Calculations on the gas-phase dissociation SiF3(iPr-amd) → SiF2(iPr-amd) + F (iPr-amd: N,N'-diisopropylacetamidinato) with PBE0-D3(BJ)//ωB97X-D3(BJ) (remark: not checked against measurements) yield a 0 K bond dissociation energy of 6.65 eV. With PBEsol ΔSCF on HSE06 geometries, we obtain for an Al atom (bonded to 4 O at 1.76 to 1.86 Å; 2.1 Å from the defect's centre; 2.2 Å into the amorphous Al2O3 from the interface at the Ga face (0001) of GaN) at an O vacancy with added 2 H (charge +2; 0.9 Å into the amorphous Al2O3 from the interface at the Ga face (0001) of GaN) in a stack of Al2O3/GaN(0001) (remark: atoms' shifts narrowly missed their lab check; one small model of the interface; the glass has partly ordered; the frozen core made Al's shifts 12% off in test molecules) an Al 2p binding energy shift relative to the average inside the defect-free amorphous Al2O3 of 1.10 eV, an Al 2p initial-state shift with respect to the average binding energy in the interior of the amorphous Al2O3 without the defect of 1.25 eV and a screening contribution to the Al 2p binding-energy shift with respect to the average inside the a-Al2O3 without the defect of -0.15 eV. Calculations on Au on Ti's site in rutile TiO2 (space group P42/mnm) (net spin 0 μB at charge +1 and 1 μB at charge 0) with HISS + one-dimensional multiphonon theory with HSE06 coupling (remark: one charge is never the lowest (negative U); depends on the cell's size; the host also self-traps holes; a lower state was found; other routes probably dominate; depends on where the coupling is taken; such values missed their lab check badly, and real capture can be far faster) yield a direct nonradiative multiphonon hole capture cross section at T = 300 K, initial charge state 0 of 9.9e-24 cm². With r²SCAN+rVV10, we obtain for the reaction GaCH3(g) + H* → GaH(CH3)* (insertion in a surface bond) at a surface N atom on H-covered AlN(000-1) surface (θ_H = 0.75 ML, cell area 1.00 nm²) a TS distance between the Ga and N atoms that become bonded of 3.12 Å, a TS distance between the Ga and H atoms that become bonded of 1.75 Å, a R(N-H) in the transition-state geometry, bond broken of 1.59 Å and a lower bound on the TS imaginary frequency of 1015 cm-1. Calculations on N on O's site next to interstitial H in HfO2 (space group Pca21) (charge +2, at a 3-fold site of O, C1 symmetry, local vibrational mode: the highest of 4, mainly a stretch of N-H) with r²SCAN yield a fraction of the mode's kinetic energy localized on the defect's H atom of 0.94 and a fraction of the mode's kinetic energy localized on the defect's N atom of 0.06. Calculations on a Pt_Ti center in tetragonal SrTiO3 (charge +1, spin 1/2, about C1 symmetry, nucleus: O with 1 Pt at 1.94 Å, 1 Ti at 2.04 Å and 3 Sr at 2.66 to 2.78 Å, 1.94 Å from the atom with the most spin) with HSE (remark: some of the distortion may be the host's own) yield an isotropic hyperfine parameter a for ¹⁷O of -8.80 MHz, an anisotropic ¹⁷O hyperfine coupling constant b (A∥ = a + 2b) of -19.5 MHz, a ¹⁷O quadrupole coupling constant of -6.83 MHz, an electric field gradient asymmetry parameter of 0.54, a local spin population from Voronoi analysis of 0.117 electrons and a PAW-sphere s spin population of the atom of 0.002 electrons. With r²SCAN+rVV10, we obtain for the reaction Sc(OCH3)2* + F* + Si(CH3)3(OCH3)(g) → Sc(OCH3)3* + SiF(CH3)3(g) at a top Sc atom (originally bonded to 6 F) on ScF3(100) at its sixfold site (1.62 nm² cell) (remark: not checked against measurements) an energy of reaction for ligand uptake of -0.03 eV. With r²SCAN+rVV10, we obtain for the band of the C-C stretch of CH bonded to two C (mixed with the Si-C stretch of C bonded to two C and Si; bend of CH bonded to two C; the 4th highest in wavenumber of 4 such; one mode per cell) at the reacting site after the step Si-H* + SiPh(OMe)3 → Si-SiPh(OMe)2* + MeOH on (2×1)-reconstructed Si(100) surface with each dimer atom capped by a single H (1.2 nm² per periodic cell) (remark: not checked against measurements; the product may have lower forms) an IR band intensity per simulation cell (electric field along the surface normal) of 6.8 km/mol. Calculations on Ga-site Si near the a-Al2O3/a-InGaZnO4 interface (0.3 Å into the amorphous InGaZnO4 from interface 2, at a site bonded to 5 O, Fermi level at the VBM of amorphous InGaZnO4, against Si and α-Ga) with r²SCAN (remark: one site in one model; not converged with the cell's size; not checked against measurements) yield a defect formation energy in charge state +2 of -3.96 eV. With harmonic transition-state theory on optB88-vdW//rev-vdW-DF2, we obtain for the cleavage of Si2H6* into SiH3SiH2* and H* on the (111) face of iridium predosed with 2.5 Me-amd per square nanometre (1.61 nm² cell, Me-amd: N,N'-dimethylacetamidinate) (remark: the same calculation in rev-vdW-DF2 missed its lab check on clean surfaces' barriers; the saddle is mainly another motion than the bond's breaking; further bonds break past the saddle) a log10 of the reactive sticking probability at 300 °C, assuming no blocking by the layer of -1.7. With PBEsol on HSE06 geometries, we obtain for a Ti_Y center in cubic Y2O3 (space group Ia-3) (charge 0, spin 1/2, on the Y site with 6 O at a mean 2.28 Å, about S6 symmetry, nucleus: Ti with 6 O at 2.14 to 2.16 Å, part of the defect and with the most spin) (remark: transition-metal guests' couplings missed their lab check; much of the isotropic part may be the PAW potential's error; the orbital term is left out, and may be large) a ⁴⁷Ti isotropic hyperfine coupling constant of 20.3 MHz. With ωB97M-V//ωB97X-D3(BJ), we obtain for gaseous Mn(C2Me2)(CO) (name: (2-butyne)(carbonyl)manganese) (remark: not checked against measurements; spin-contaminated) an adiabatic IE of 5.60 eV. Calculations on the Zr_Ga-Fe_Ga associate in β-Ga2O3 (space group C2/m) (charge +1, spin 5/2, on the Ga site with 6 O at a mean 2.00 Å and the Ga site with 6 O at a mean 2.00 Å, about C1 symmetry, nucleus: O with 3 Ga at 1.87 to 2.10 Å and 1 Fe at 2.05 Å, 2.05 Å from the atom with the most spin) with DD-PBE0 on HSE06 geometries yield an isotropic hyperfine parameter a for ¹⁷O of -9.97 MHz, an anisotropic ¹⁷O hyperfine coupling constant b (A∥ = a + 2b) of -2.93 MHz, a ¹⁷O quadrupole coupling constant of -2.57 MHz and a local spin population from Voronoi analysis of 0.087 electrons. With HSE, we obtain for interstitial H near the interface of SiO2 on Si(110) (1.3 Å into the amorphous SiO2 from interface 1, bonded to 2 Si at charge +1, bonded to 1 Si at charge -1) (remark: one site in one model; a metastable level; its rebonding leaves an atom further out short of a bond; this method missed its lab check) a trap energy ET − EV for the 0/-1 transition, referenced to the Si valence band of 0.64 eV, an EC − Et (0/-1, Si) of 0.49 eV, an E(0/-1) − EV, with EV of amorphous SiO2 of 4.17 eV and a thermodynamic transition level (0/-1), energy below the conduction band minimum of amorphous SiO2 of 3.30 eV. With RPBE//rev-vdW-DF2, we obtain for CHOH* on C6H6-precovered Mo(321), 1.2 C6H6 nm⁻² (slab cell with a surface area of 1.67 nm²) (remark: the same calculation in rev-vdW-DF2 missed its lab check on clean surfaces; the clean surface's cell may differ in width) an adsorption energy relative to that on the clean surface (positive = destabilized) of -0.11 eV. Calculations on V- and N-doped o-ZrO2 (Pca2₁), V on 6.25% of cation sites and N on 3.12% of anion sites (unstressed, a single quasi-random Zr30V2O62N2 supercell, uniform P reversal in which polar and spacer layers trade places) with r²SCAN+rVV10 (remark: not checked against measurements) yield a polarization reversal barrier of 28.2 meV per formula unit, a ΔE between final and initial polarization states, E_final − E_initial, with dopants kept on their original sites of 17.0 meV per formula unit and a half the switched polarization along c of 45.4 μC/cm². Calculations on one P atom captured by the N monovacancy in Ta2N (space group P-31m) (symmetry-distinct N site of lowest energy, P–Ta coordination number 6, vacancy creation included, P2 gas and elemental N as reservoirs) with PBEsol on rescaled r²SCAN geometries (remark: not checked against measurements) yield a solution energy without ZPE correction of 2.37 eV and a dissolution energy with r2SCAN zero-point correction of 2.43 eV. Calculations on the reaction Si2H6* → 2 SiH3* on Ru/Si-terminated CsCl-type RuSi(110) precovered with 2.1 tmm per nm² (0.97 nm² cell, tmm: trimethylenemethane) with rev-vdW-DF2 yield a TS bond distance of the cleaving Si–Si bond of 3.14 Å, a magnitude of the imaginary vibrational wavenumber at the saddle point, slab kept rigid of 287 cm-1, a transition-state net Bader charge of the adsorbate of 0.13 e and a zero-point energy contribution to the forward activation barrier of -0.03 eV. With LAK with a full core hole on r²SCAN geometries, we obtain for an O atom (neighbours Zn at 1.96 Å (which has 4 O), Zn at 2.00 Å (4 O), In at 2.13 Å (5 O), In at 2.19 Å (5 O)) in amorphous In-Ga-Zn oxide (In:Ga:Zn = 1:1:4) (defect-free, quenched sample 5, 1 eV broadening, energy scale calibrated to ZnO's measured peak) (remark: such values missed their lab check; a learned potential made the glass) an O K-edge absorption onset at a cross section of 0.25 Mb of 531.73 eV, an O K-edge XAS intensity-weighted average energy (IWAE, 528–548 eV) of 538.46 eV, an E_peak (O K-edge XAS, peak 1 of 3) of 533.9 eV, an absorption peak position E_peak at the O K edge (peak 2 of 3) of 538.3 eV and an O K-edge absorption peak energy (3rd of 3 peaks) of 545.8 eV. Calculations on antipolar orthorhombic (Pbca) ZrO2 with Sr on 6.25% of the cation sites and Ta on 12.5% of the cation sites (stress-free, one quasi-random Zr26Ta4Sr2O64 cell) with LDA (remark: not checked against measurements) yield a shortest lattice parameter of the pseudocubic cell of 4.999 Å, a middle pseudocubic lattice parameter of 5.042 Å and a length of the longest pseudocubic cell edge of 5.221 Å. Calculations on aqueous-phase scission of the silicon–germanium bond in Si(GeH3)(OH)2-GeH3 (a molecular model for SiGe) by the F⁻ ion (no additional explicit waters, 1 M etchant, associative pathway) with PBE0-D3(BJ)/SMD//B3LYP-D4 (remark: this method missed its lab check; with so few waters the barrier may be far off; ωB97M-V's barriers for Ge and SiGe are far above those from measured etch rates) yield a Δ‡G at 25 °C (greatest increase from the reactants or any preceding local minimum) of 27.9 kJ mol⁻¹ and a log10 of the Eyring rate constant per bond (s⁻¹) at 25 °C and 1 M etchant of 7.9. Calculations on a Zn atom (bonded to 4 O; 2.69 Å from the defect) at an O vacancy holding two H (charge +2; as one H on metal and a hydroxyl; the missing O was bonded to 2 In and 2 Zn; nearest metals Zn at 1.8 Å, In at 2.4 Å, In at 2.4 Å, Zn at 2.8 Å and Zn at 3.6 Å) in amorphous In-Zn oxide (In:Zn = 1:5) with r²SCAN (remark: such values missed their lab check; a learned potential made the glass) yield a QCC C_Q for Zn-67 of -26.8 MHz and a quadrupolar asymmetry parameter ηQ of 0.38. Calculations on a self-supporting film (orientation (100), thickness 1.28 nm) of NiSi (space group Pnma) (conduction along [010] at 300 K, slab of 20 atomic layers cleaved to leave Si 0.87 Å above the underlying Ni plane on each face, ordered array of 5.4 O adatoms per nm² on the upper face) with PBEsol on rescaled r²SCAN geometries (remark: not checked against measurements) yield a ballistic Landauer conductance per width of 8.06 G₀/nm, a G_ballistic/A of 0.490 ×10¹⁵ S/m², a ballistic conductance per unit area relative to bulk of 0.848, a σ/σ_bulk (same constant τ) of 0.593 and a ballistic conductance relative to the clean film along the same crystal direction of 0.922. With r²SCAN, we obtain for an O atom (bonded to 4 In; 3.46 Å from the defect) at an O vacancy (charge +2; the missing O was bonded to 2 In and 2 Ga; nearest metals Ga at 2.0 Å, Ga at 2.1 Å, In at 2.6 Å, In at 2.7 Å and In at 3.6 Å) in amorphous ternary oxide containing indium and gallium in a mole ratio of 3 to 1 (remark: not checked against measurements; a learned potential made the glass; without the cell's charged background, about 0.2 eV higher per unit of positive charge; with the core hole its sign may differ) an initial-state chemical shift of the O 1s binding energy from its mean in the defect-free film of -0.21 eV and an initial-state O 1s core-level binding energy shift relative to the same atom in the defect-free structure of -0.04 eV. With HSE06 ΔSCF on r²SCAN+rVV10 geometries, we obtain for a C atom (in a molecule with no bond to the surface; bonded to 4 C; one of 2 alike) of intact adsorbed 2,2,6,6-tetramethyl-3,5-heptanedione (enol) on α-cristobalite SiO2(101) with 2.4 OSiMe3 and 2.4 OH per nm² (coverage 0.61 per nm²) (remark: its lab check passed, but had no case like this; one of several forms of this termination) a binding energy Eb of the carbon 1s level with respect to the vacuum level of the surface without adsorbates (calibrated to one measured line) of 290.60 eV. Calculations on an ordered monolayer of the carboxylic acid C5H10O2 (R-COOH → RCOO* + ½ H2, R = butyl) on bare Ta(110) surface (5.21 molecules/nm², 2 per cell) with r²SCAN+rVV10 on rev-vdW-DF2 geometries (remark: this kind of calculation missed its lab check; such changes were mostly too negative; a carboxylate has bent over, and binds through its carbon too) yield a ΔWF upon coating of -1.46 eV. With LDA, we obtain for Sr-site-substituted SrTiO3 in the perovskite structure (4 Ba per 8 f.u.) (one quasi-random cell, (110) film clamped to the lattice of SrRuO3, space group Ama2, pseudocubic axes a ≤ b) (remark: not checked against measurements; functionals give different space groups; for one orientation of the dopants; omits the quantum motion that keeps real SrTiO3 non-polar; includes local shifts around the defects) a mean Ti polar displacement along the a axis of 0.054 Å, an average polar displacement of Ti along b of 0.054 Å and a site-averaged Ti polar displacement δc of 0.000 Å. With harmonic transition-state theory on optB88-vdW//rev-vdW-DF2, we obtain for the reaction Ni(EtCp)2* → Ni(cyclo[C(CHCH3)CHCHCHCH])(EtCp)* + H* on Al-terminated Ni2Al3(10-11) (remark: the same calculation in rev-vdW-DF2 missed its lab check on barriers) a decadic logarithm of the forward rate coefficient in s⁻¹ at 200 °C of 3.3, a decadic logarithm of the forward rate coefficient in s⁻¹ at 300 °C of 5.1, a decadic logarithm of the forward rate coefficient in s⁻¹ at 400 °C of 6.3, a log10 of the reverse rate constant in s⁻¹ at 300 °C, per site at unit coverages of -20.6 and a log₁₀ of the surface reaction probability per collision from the gas phase at 300 °C of 0.0. Calculations on an O atom (neighbours In at 2.01 Å (which has 5 O), In at 2.08 Å (5 O), In at 2.09 Å (6 O)) in amorphous ternary oxide containing indium and zinc in a mole ratio of 5 to 1 (sample 1, generated by quenching, no defect introduced, smeared by 1 eV, energy axis anchored to the peak position measured for ZnO) with r²SCAN with a full core hole (remark: such values missed their lab check; a learned potential made the glass) yield an O K-edge absorption onset at a cross section of 0.25 Mb of 531.47 eV, an O K-edge XAS intensity-weighted average energy (IWAE, 528–548 eV) of 538.30 eV, an E_peak (O K-edge XAS, peak 1 of 4) of 533.2 eV, an absorption peak position E_peak at the O K edge (peak 2 of 4) of 536.9 eV, an O K-edge absorption peak energy (3rd of 4 peaks) of 543.3 eV and an energy of the 4th of 4 peaks in the oxygen K-edge X-ray absorption spectrum of 545.8 eV. With optB86b-vdW on r²SCAN geometries, we obtain for rhodium diffusion by exchange with a vacancy in NbC (space group Fm-3m) (substitutional on the Nb site, paired with a Nb vacancy, chemical potentials limited by the elemental phases or spontaneous vacancy formation, competing compounds neglected) (remark: the same calculation in r2SCAN missed its lab check; diffusion in real samples may be far faster) an Ea for diffusion, equilibrium cv, Nb-rich of 7.73 eV and an Ea for diffusion, equilibrium cv, C-rich of 7.61 eV. Calculations on the reaction Ti(CH3CH(CH2)CH3)CpCl2* → Ti(CH3C(CH2)CH3)CpCl2* + H* on Al-terminated Al3Ti(110) with harmonic transition-state theory on r²SCAN+rVV10//rev-vdW-DF2 (remark: the same calculation in rev-vdW-DF2 missed its lab check on barriers; an adsorbate's ring lies on the surface, and has nearly left its metal; the barrier may be too low, as DFT didn't follow the whole path) yield a decadic logarithm of the forward rate coefficient in s⁻¹ at 200 °C of 5.5, a decadic logarithm of the forward rate coefficient in s⁻¹ at 300 °C of 6.8 and a decadic logarithm of the forward rate coefficient in s⁻¹ at 400 °C of 7.7. With LAK on r²SCAN geometries, we obtain for an In atom (bonded to 4 O; to 5 O without the defect; 2.64 Å from the defect) at an O vacancy (charge +2; the missing O was bonded to 2 In and 2 Zn; nearest metals Zn at 2.2 Å, In at 2.5 Å, Zn at 2.6 Å, In at 2.6 Å and Zn at 3.3 Å) in amorphous ternary oxide containing indium and zinc in a mole ratio of 1 to 2 (remark: such values missed their lab check, which had only other elements; a learned potential made the glass) a ¹¹⁵In nuclear quadrupole coupling constant (C_Q) of 163 MHz.